Calculations on erbium at the carbon position in 4H-SiC (4H, C(k) site, q = +2, 1 unpaired electron, off-center Er, phonon-carrier scattering neglected, directionally averaged) with r2SCAN + T-matrix and Boltzmann transport (remark: this method missed its lab check on dopants that give free carriers; the defect's scattering is probably a little low; leaves out scattering by the defect's spin or reorientation; rough, as it's largely extrapolated to long waves) yield a phononic thermal conductivity at 300 K with 1 × 10²¹ defects per cubic centimetre of 25.1 W/(m·K).